DFT results

As measured, PbO2 (β, P42/mnm) has an optical gap of 1.7 eV. We ran HSE12s on pyrite-type PbO$_{2}$ and found that its calculated band gap is 0.0 eV. When NaTbSe$_{2}$ [R$\bar{3}$m, no. 166] is calculated with DFT (r2SCAN), the calculated band gap is 0.0 eV. We ran hybrid DFT (HSE06) on the (110) surface of HfCrRuAl [F-43m] (6.6 Å film) and found that its net moment is 0.7 μB/atom. We ran DFT (r2SCAN) on Sr$_{2}$SnS$_{3}$ [C2/c, no. 15] and found that its energy of formation is -1.8 eV/atom. We ran N12 on HfZr$_{4}$Zn$_{3}$ [P4/mmm, no. 123] and found that its density of states within about 0.4 eV of the Fermi level is 0.834 states/eV per atom. We ran DFT-PBEsol on Mn$_{3}$Fe$_{4}$Co [Pmm2, no. 25] (remark: doubtful) and found that its density is 9.249 g/cm³, its mean distance to the nearest neighbour is 2.391 Å, its lattice constant a is 2.432 Å, its lattice constant b is 3.880 Å, its lattice constant c is 8.508 Å and its mean distance from Fe to its 12 nearest neighbours is 2.420 Å. We ran DFT-PBEsol on a film, in (100) orientation, of Nb$_{2}$Se (thickness ~14 Å, Sb replacing the outermost Nb atoms) and found that its calculated band gap is 0.0 eV. When Ta$_{5}$W$_{2}$VC$_{8}$ [Cm, no. 8] is calculated with DFT (r2SCAN), the density of states within about 0.4 eV of the Fermi level is 0.335 states/eV per atom. When MgTi$_{5}$N$_{6}$ [C2/m, no. 12] is calculated with DFT (r2SCAN), the shortest distance between two atoms is 2.100 Å. When Zr4NiBi2 [I4/mcm] is calculated with DFT-PBEsol, the lowest optical phonon at the zone centre (negative if imaginary) is 62.02 cm⁻¹. We ran PET-OMAD-S (machine-learned potential) on the (100) surface of Pd2Au2Ag3 [C2/m] (8.8 Å film) and found that its surface energy is 1.5 J/m2. We ran hybrid DFT (HSE06) on a MgRh$_{3}$In$_{2}$(10$\bar{1}$0) slab [P$\bar{3}$m1, no. 164] (3.9 Å thick film) and found that its work function is 4.4 eV. When a neutral He interstitial in BaPt4In [F-43m] (24-atom cell) is calculated with TASK, the density of states within about 0.4 eV of the Fermi level is 0.309 states/eV per atom. We ran rVV10 on UCuPO [P4/nmm, no. 129] and found that its net moment is 0.5 μB/atom. When TiVRu [I4mm, no. 107] is calculated with DFT (r2SCAN), the lattice constant a is 3.005 Å and the lattice constant c is 9.379 Å. When a neutral Al antisite on the Ni site (AlNi) (site 1 of 2) in Co$_{2}$PtNi$_{2}$Al$_{5}$ [P4mm, no. 99] (vs. pure elements, 40 atoms/cell) is calculated with DFT (r2SCAN) (remark: doubtful), the defect formation energy is 2.0 eV.